HSE06 gives N-site Ge in β-Si3N4 (charge -2, spin 1/2, on the N site with 3 Si at a mean 1.74 Å, about Cs symmetry, nucleus: N with 3 Si at 1.71 to 1.74 Å, 4.5 Å from the atom with the most spin, mean of 2 alike) (remark: this charge is never the stable one) a ¹⁴N principal hyperfine coupling constant (smallest in magnitude) of 5.15 MHz, a principal component of A(¹⁴N) with the second-largest magnitude of 5.25 MHz, an A(¹⁴N) principal value (largest in magnitude) of 6.12 MHz and a core-polarization correction to the ¹⁴N Fermi-contact hyperfine coupling of -0.11 MHz.

HSE06 (relaxed in HSE06) + transition-state theory with r2SCAN prefactors predicts that V_O defect in amorphous Ga-Zn oxide, Ga/Zn = 2/1 (mean over samples) (remark: a learned potential made the glass; not checked against measurements) has an effective activation energy of defect diffusion, charge state +2, 100 to 400 °C of 1.57 eV.

CCSD(T)//ωB97X-D3(BJ) gives the gas-phase dissociative electron attachment e⁻ + CH3CO → CH2=C=O⁻ + H (parent molecule: acetyl radical) (remark: not checked against measurements) a 0 K thermochemical threshold energy of 2.12 eV.

ωB97M-V//r2SCAN+rVV10 predicts that atomic O adsorbed on chlorinated monoclinic HfO2(-111), with 2.3 terminal Cl and 6.9 bridging Cl per nm² (coverage 0.76 per nm²) (remark: not checked against measurements; a bond of the surface opens) has an E_ads (negative for stable adsorption) of -4.39 eV and an E(adsorbate/surface) − E(surface) − ½E(O2) of -1.71 eV.

rev-vdW-DF2 predicts that the reaction CH3CCH* → CH3CC* + H* on Si-terminated PtSi(011) (axes b < a < c) (remark: not checked against measurements) has a ΔE_r (each adsorbed species calculated separately) of 0.51 eV.

transition-state theory on CCSD(T)//PBE0-D3(BJ) predicts that the gas-phase reaction CaCp2 + H2O → CaCp(OH) + CpH (remark: not checked against measurements; the saddle lies below the separated products; the barrier from the reactants' complex may be much higher) has a log10(k′/s⁻¹), with k′ the pseudo-first-order rate constant at 100 Pa co-reactant and 200 °C of 0.3, a log10(k′/s⁻¹), with k′ the pseudo-first-order rate constant at 100 Pa co-reactant and 300 °C of 0.8 and a log10(k′/s⁻¹), with k′ the pseudo-first-order rate constant at 100 Pa co-reactant and 400 °C of 1.2.

optB88-vdW//r2SCAN+rVV10 gives the reaction O-H* + Mo(PhEt)2 → O-Mo(PhEt)(PhEt·H)* (Mo(PhEt)2 = bis(ethylbenzene)molybdenum) at a full inhibitor layer of (dimethylamino)trimethylsilane (bound by SiMe3(NMe2) + H* → SiC3H9* + C2H7N; 2.8 per nm²), less one molecule per cell, on a-SiO2 (4.1 OH/nm²) (1.45 nm² cell) (remark: not checked against measurements; a spectator ligand has slipped on or left its metal; from a constrained structure, not a true saddle; one patch of a glass that a learned potential made; the slab has a lower form) an E_TS relative to the separated reactants of 1.27 eV, an activation barrier from the adsorbed state of 2.44 eV and an increase in TS energy caused by the inhibitor, relative to the uninhibited surface, each at its best site of 1.77 eV.

a collision-limit estimate on ωB97M(2)//PBE0-D3(BJ) predicts that the gas-phase reaction B(SiH3)3 → B(SiH3)2 + SiH3 (remark: not checked against measurements) has a log10 k_∞ (s⁻¹), upper bound, 200 °C of -19.9, a log10 k_∞ (s⁻¹), upper bound, 300 °C of -13.3 and a log10 k_∞ (s⁻¹), upper bound, 400 °C of -8.7.

r2SCAN on HSE06 geometries gives a substitutional Mg dopant in cubic diamond (C) (charge 0, spin 1, about C3v symmetry, nucleus: Mg with 12 C at 1.83 to 2.56 Å, part of the defect, 1.86 Å from the atom with the most spin) a C_Q(²⁵Mg) of -27.5 MHz and a ∫(ρ↑ − ρ↓) dV over the atom's Voronoi cell of 0.121 electrons.

ωB97M-V//ωB97X-D3(BJ) gives the gas-phase dissociative electron attachment e⁻ + Hdmae → (CH3)2NCH2CH2⁻ + OH (parent molecule: 2-dimethylaminoethanol) (remark: not checked against measurements) a 0 K thermochemical threshold energy of 3.85 eV.

LC-ωPBE-D3(BJ)/SMD//B3LYP-D4 with no outer waters predicts that the aqueous conversion of [Ni(C6H5O7)(OH)(H2O)2]²⁻ (octahedral, triplet, ligand bound by 1 alcohol OH and 2 carboxyl O, protonated at coordinated alcohol O) to [Ni(C6H5O7)(OH)(H2O)]²⁻ (square pyramidal, triplet, ligand bound by 1 alcohol OH and 2 carboxyl O, protonated at coordinated alcohol O) (balanced by liquid water; ligand, in any protonation state: citrate) (remark: not checked against measurements) has a ΔG⦵ at 25 °C of 5.1 kJ/mol.

optB88-vdW//rev-vdW-DF2 predicts that the reaction CuCl* → Cu* + Cl* on Al-terminated θ-CuAl2(001) precovered with 15.7 Al per nm² (1.46 nm² cell) (remark: the same calculation in rev-vdW-DF2 missed its lab check on clean surfaces' barriers; the surface itself rearranges) has a transition-state energy referenced to the vapour-phase reactant of -3.47 eV.